First-principles data

1. Zn(C2H5)2* → Zn(C2H5)* + C2H5* on Mo(110): rev-vdW-DF2 (remark: the saddle has no imaginary mode on a rigid slab; it probably has a faster way to split) Zn-C bond length in the transition state (breaking bond) 2.63 Å, q_Bader(ads) at the TS -0.39 e, ΔE_ZPE‡ for the forward reaction -0.02 eV